Computed values

Task: estimate the r²SCAN+rVV10 result for Mg_5 adsorbed on TMS-functionalized α-cristobalite SiO₂(101) (2.4 O-TMS and 2.4 OH groups per nm²) (remark: this method missed its lab check; reactions weren't searched for, so a lower one may exist).
Answer: energy of a surface-bond-breaking form relative to the ground-state intact form -1.76 eV

Task: estimate the RPBE at r²SCAN's lattice result for the Fᵢ–B_C center in 4H-carborundum (P6₃mc, #186) (4H polytype, charge +4, Cs symmetry).
Answer: mean B–C distance over 3 neighbors of the defect B atom in a 96-site cell with one k-point 1.759 Å and length of the shortest F–Si bond at the defect center in a supercell of 96 lattice sites with single-k-point sampling 1.741 Å

Q: What does r2SCAN give for Cuᵢ diffusion in cubic scandium sesquioxide (path: the lowest for long-range travel, charge +2) (remark: not checked against measurements)?
A: The activation energy for migration is 0.74 eV.

Q: What does rev-vdW-DF2 with HSE06 band edges give for Nb_Ge in Ge₄Se₃S (P1̄, #2) (an ordered alloy, on the 2i site with 1 S + 2 Se neighbours at a mean 2.53 Å, with the pure elements as reservoirs) (remark: not checked against measurements)?
A: The formation energy with the Fermi level at midgap is 0.72 eV and the ground-state defect charge for E_F − E_V = E_g/2 is 1 e.